DFT results

- W2NbCN2 (space group Amm2, orthorhombic): HSE06 hybrid DFT density of states within about 0.2 eV of the Fermi level 0.316 states/eV per atom
- B4P2AsSb (space group P-4m2, tetragonal): PET-OMat-S (machine-learned potential) shear modulus (Hill average) 114.8 GPa, Young's modulus (Hill average) 265.9 GPa, elastic constant C11 290.1 GPa, elastic constant C12 31.73 GPa, elastic constant C13 66.83 GPa, elastic constant C33 256.9 GPa
- Zn10PdCo (space group C2/m, monoclinic): r2SCAN meta-GGA mean distance from the Co site to its 12 nearest neighbours 2.634 Å
- BeSiBi2 (space group I-42d, tetragonal): HSE06 hybrid DFT formation energy 0.27 eV per atom
- HfAsP (space group P4/nmm, tetragonal): PET-MAD-S 1.6 (machine-learned potential) shear modulus (Hill average) 69.49 GPa, Young's modulus (Hill average) 171.6 GPa, elastic constant C11 183.4 GPa, elastic constant C12 72.93 GPa, elastic constant C13 54.78 GPa, elastic constant C33 241.0 GPa
- VB (space group I41/amd, tetragonal): r2SCAN meta-GGA lattice constant a 2.989 Å, lattice constant c 16.05 Å, density 5.721 g/cm³, mean distance to the nearest neighbour 2.011 Å [experimental value: VB (CrB type, Cmcm): density 5.44 g/cm³ (pycnometry)]
- TiTaNb2 (space group F-43m): TPSS volume 17.7 Å³ per atom
- GaYH6 (space group R-3m, rhombohedral), (0001) biaxial strain, ε = +2%: HISS calculated band gap 0.00 eV